aqueous reaction Si(OH)2(OSiH3)(CH2CH2CH2NH2) + H3PO4 → Si(OH)2(OP(O)(OH)2)(CH2CH2CH2NH2) + SiH3(OH), pure water as a continuum only, non-dissociated solutes at 1 mol/L / ωB97M-V/C-PCM//B3LYP-D4 (remark: checked against only a few measurements) / change in Gibbs energy on reaction at 25 °C -33.9 kJ mol⁻¹
Si, Ge_{Si}–Nᵢ, spin magnetic moments of 1 and 0 μB in charge states 0 and -1, respectively, metastable in charge state -1 / HISS (remark: such values missed their lab check) / spectral width of the emission at T = 0 K (h⁺ capture, initial q = -1) 0.17 eV